Computed values

clean Ru(0001), O atom (in O3Ru; bonded to Ru, and to Ru of the surface) of the adsorbed product of the step RuO4 → RuO3* + O*, coverage 0.99 per nm²; r²SCAN ΔSCF on r²SCAN+rVV10 geometries (remark: its lab check passed, but had no case like this; the product may have lower forms); BE(O 1s) relative to the Fermi edge with single-line experimental calibration: 529.35 eV